Simulation summary

Compound, Space group, Case, Method, Remark, Result
amorphous In-Ga-Zn-O (In:Ga:Zn = 5:1:3), -, "O atom (bonded to 2 In and 2 Zn at 1.93 to 2.15 Å), quenched, defect-free, sample ID 5", r²SCAN, such values missed their lab check; a learned potential made the glass, NQCC C_Q for ¹⁷O 2.94 MHz; η (EFG) 0.42
α-cristobalite SiO2(101) with 4.9 single Si-OH groups per nm², -, "reaction O-Sb(OEt)2* + H2S → O-Sb(OEt)(SH)* + EtOH (co-reactant's ligand exchange; following O-H* + Sb(OEt)3 → O-Sb(OEt)2* + EtOH; the grafted Sb is bonded to one O of the surface), periodic surface cell, 1.63 nm²", r2SCAN+rVV10, -, interatomic distance of the newly created Sb-S bond in the reaction product 2.43 Å
α-AlF3(01-12) at its fivefold site, -, "reaction Al* + 3 F* + 2 Hacnac(g) → Al vacancy + AlF(acnac)2(g) + 2 HF(g) (acnac = 4-iminopent-2-en-2-olate) at a top Al atom (originally bonded to 5 F), 1.92 nm² cell", ωB97M-V//r2SCAN+rVV10, r2SCAN+rVV10 missed its lab check on which materials etch, energy change of the overall reaction per etched atom 4.57 eV
bare monoclinic HfO2(-111), -, "reaction Ti(OiPr)4 → Ti(OiPr)3* + OiPr* (dissociative adsorption), 1.31 nm² cell", r2SCAN+rVV10, not checked against measurements, "adsorption energy before reaction, E(adsorbed) − E(separated) -4.03 eV; reaction energy from separated reactants to product -3.95 eV; E_rxn at the most stable site found (product vs. separated reactants) -4.00 eV"
amorphous Al2O3 layer between (110)-oriented molybdenum electrodes with an additional 6.2 oxygen atoms per square nanometre, -, Al atom (bonded to 4 O at 1.79 to 2.08 Å; 1.9 Å from the defect's centre; 2.9 Å into the amorphous Al2O3 from the electrode's outer plane) at an O vacancy (3.7 Å into the amorphous Al2O3 from the electrode's outer plane) in a stack, r2SCAN ΔSCF, "atoms' shifts narrowly missed their lab check; one small model of the interface; the stack has a lower, rebuilt form; a final state screened by an electron from the metal, up to 1 eV under the poorly screened one; the oxide's binding energies are probably too high", Fermi-level-referenced Al 2p binding energy (calibrated with one measured line) 75.09 eV
AlP (F-43m) with Cd on 6.25% of the Al sites (1.5×10²¹ cm⁻³), -, "periodic array of neutral dopants, at the undoped r2SCAN lattice, no spin-orbit coupling", LAK on r2SCAN geometries, not checked against measurements, doping shift ΔEv of the lowest-energy component of the split VB edge -0.469 eV; VBM spectral weight (lowest split component) 21 %; energy of the second-lowest VBM-derived level in the doped crystal relative to the undoped VBM 0.249 eV; spectral weight in the next-to-lowest level arising from valence band edge splitting 75 %
cubic GaP, -, manganese interstitial, HSE06, a lower state may be missing; less sure for a partly filled d or f shell; this method missed its lab check, (+/2+) double donor level above the valence band 1.26 eV; (+/2+) double donor level below the conduction band 1.00 eV; (0/+) donor level above the valence band 1.92 eV; (0/+) donor level below the conduction band 0.34 eV
hafnon (HfSiO4), -, "vacant oxygen site paired with titanium incorporated on the hafnium sublattice, charge +1, spin 1/2, about Cs symmetry, nucleus: O with 1 Si at 1.62 Å, 1 Ti at 2.02 Å and 1 Hf at 2.20 Å, 2.02 Å from the atom with the most spin", DD-PBE0 on HSE06 geometries, "the sign means little, as η is near 1", ¹⁷O CQ -2.67 MHz
"Mn single adatom on one-layer MoS2, 1.5% biaxial stretch", -, -, HSE06+D3(BJ)//r2SCAN+rVV10, the same calculation in r2SCAN+rVV10 missed its lab check on metal adatoms; functionals disagree on its spin, energy of adsorption from the free atom (negative for stable adsorption) -1.147 eV
gas-phase SiH2I2 + In(CH3)3 ligand-exchange product complex before dissociation into SiHI2CH3 and InH(CH3)2, -, singlet state, ωB97M-V//ωB97X-D3(BJ), not checked against measurements, enthalpy change from the free reactants at 298 K -65.0 kJ/mol
reaction Rh(C2H4)2(acac)* → Rh(C2H4)(acac)* + C2H4* on Rh(100), -, acac: acetylacetonate, harmonic transition-state theory on rev-vdW-DF2, this method missed its lab check on barriers; DFT didn't follow the whole path, "decadic logarithm of the forward rate coefficient in s⁻¹ at 200 °C 11.8; decadic logarithm of the forward rate coefficient in s⁻¹ at 300 °C 12.0; decadic logarithm of the forward rate coefficient in s⁻¹ at 400 °C 12.2; common logarithm of the rate constant of the back reaction in s⁻¹ per site, at 300 °C and unit coverages 2.5; log10 of the reactive sticking coefficient at 300 °C 0.0"
surface reaction SiH3N(CH3)2_ad → SiH2N(CH3)2_ad + H_ad on Si-terminated CoSi2(111) in the presence of 9.0 coadsorbed Cl per nm², -, cell cross-section 1.12 nm^2, rev-vdW-DF2, "this method missed its lab check on clean surfaces' barriers; the surface itself rearranges; the layer rearranges into a higher form than its reference, and a lower one may exist; may include a further rebuilding of the surface", activation energy (Ea) relative to the adsorbed reactant state 1.22 eV; apparent activation energy relative to the gas-phase reactant 0.81 eV
TiSi2O6 (amorphous), -, "one N2 molecule, site of lowest insertion energy in one supercell, nearest atom of the unperturbed glass 3.07 Å from its center, tightest contact N–O 2.94 Å", rev-vdW-DF2 on r2SCAN+rVV10 geometries, not checked against measurements; a learned potential made the glass, energy of solution from the gas phase (negative if energetically favourable) -0.25 eV
4H-SiC, P63mc, "vanadium incorporated on the silicon sublattice, 4H polytype, charge 0, spin 1/2, on the quasi-cubic site of Si, about Cs symmetry, nucleus: C with 3 Si at 1.86 to 1.89 Å and 1 V at 1.95 Å, 1.95 Å from the atom with the most spin, mean of 3 alike", PBEsol on HSE06 geometries, a mean over unlike nuclei or directions; not a gapped ground state in this method, A_iso(¹³C) -14.3 MHz; b(¹³C) (where A∥ = a + 2b) 0.38 MHz; Voronoi spin population of the atom -0.004 electrons
orthorhombic Ni2Si, Pnma, "platinum diffusing by the vacancy mechanism, substitutional on the Ni site, paired with a Ni vacancy, b < a < c setting, chemical potentials limited by the elemental phases or spontaneous vacancy formation, competing compounds neglected", RPBE on r2SCAN geometries, the same calculation in r2SCAN missed its lab check; diffusion in real samples may be far faster, "activation energy of diffusion with equilibrium vacancies, Ni-rich 2.12 eV; activation energy of diffusion with equilibrium vacancies, Si-rich 1.35 eV"
the reaction SiH3N(CH3)2* → SiH2N(CH3)2* + H* on Co/Si-terminated CoSi(100) precovered with 3.4 CH2CHCH2 per nm², -, 1.17 nm² cell, harmonic transition-state theory on RPBE//rev-vdW-DF2, "the barrier may be too high, as the path starts above the reactants' lowest state; the layer rearranges into a higher form than its reference, and a lower one may exist; may be too fast, as any rise to the separated fragments isn't counted", "log10 of the reactive sticking coefficient at 300 °C, neglecting site blocking by the layer -19.4"
amorphous InZnO_x (In/Zn = 2/1), -, "O atom (bonded to 3 In and 1 Zn; 3.16 Å from the defect) at an O vacancy holding one H (charge -1; as H on metal; the missing O was bonded to 2 In and 1 Zn; nearest metals In at 1.4 Å, In at 2.0 Å, Zn at 3.1 Å, Zn at 3.2 Å and In at 3.7 Å)", HSE06 on r2SCAN geometries, "such values missed their lab check; a learned potential made the glass; metals trap two of the electrons, and in HSE06 such forms are almost never as stable as charge +1; includes a lasting rearrangement of the glass", NQCC C_Q for ¹⁷O 2.40 MHz
cubic C, Fd-3m, "substitutional silicon paired with substitutional aluminum, charge +1, atom: C with 3 C at 1.52 to 1.54 Å and 1 Si at 1.79 Å, 1.8 Å from the defect", HSE06 ΔSCF on r2SCAN geometries, such values missed their lab check; one k-point can split like atoms by about 0.3 eV, binding-energy shift of the C 1s photoemission peak from its position in the defect-free material -0.68 eV
amorphous GaZnO_x (Ga/Zn = 5/1), -, "O atom (neighbours Ga at 1.89 Å (which has 4 O), Ga at 1.93 Å (4 O), Ga at 2.07 Å (4 O); 3.15 Å from the defect) at an O vacancy (charge +2; the missing O was bonded to 2 Ga and 2 Zn; nearest metals Ga at 2.2 Å, Ga at 2.4 Å, Zn at 2.5 Å, Zn at 2.8 Å and Ga at 3.4 Å)", LAK ΔSCF on r2SCAN geometries, "not checked against measurements; a learned potential made the glass; without the cell's charged background, about 0.2 eV higher per unit of positive charge", O 1s core-level binding energy shift relative to the O average in the defect-free film 0.91 eV
InGaZnO4 (R3m) with F on 1% of the O sites (4.9×10²⁰ cm⁻³), -, "crystal with Ga and Zn in separate layers, periodic array of neutral dopants, site beside 1 Ga and 3 Zn, at the undoped r2SCAN lattice, site symmetry 3m, no spin-orbit coupling", TASK on r2SCAN geometries, "the same calculation in HSE06 missed its lab check; another form is close in energy, and other methods may prefer it", EF − E_VBM 3.361 eV; optical band gap widening 0.699 eV; optical effective mass of electrons m*_opt 0.369 m_e; Drude plasma frequency 1.35 eV
gaseous La(OMe), -, name: methoxolanthanum, binary-encounter-Bethe (BEB) theory on G0W0 levels//ωB97X-D3(BJ), not checked against measurements, total electron impact ionisation cross-section at 8 eV 3.29 Å²; total electron impact ionisation cross-section at 10 eV 5.02 Å²; total electron impact ionisation cross-section at 12 eV 6.39 Å²; total electron impact ionisation cross-section at 15 eV 7.94 Å²; total electron impact ionisation cross-section at 20 eV 9.95 Å²; total electron impact ionisation cross-section at 30 eV 12.0 Å²
gas-phase ion-pair formation e⁻ + SnCl3(NHMe) → SnCl2(NHMe)⁺ + Cl⁻ + e⁻, -, -, CCSD(T)//ωB97X-D3(BJ), not checked against measurements, thermochemical reaction threshold ΔE(0 K) 7.88 eV
amorphous In-Ga-Zn-O (In:Ga:Zn = 3:2:1), -, "O atom (bonded to 2 In and 2 Ga; to 2 In and 1 Ga without the defect; 3.21 Å from the defect) at an O vacancy (charge 0; the missing O was bonded to 2 In and 1 Ga; nearest metals In at 1.7 Å, In at 1.9 Å, Ga at 2.6 Å, Ga at 3.1 Å and Ga at 3.4 Å)", LAK on r2SCAN geometries, such values missed their lab check; a learned potential made the glass, NQCC C_Q for ¹⁷O -2.75 MHz
tetragonal Ta4N3, I4/mmm, -, r²SCAN, -, clamped-ion B under isotropic strain 327 GPa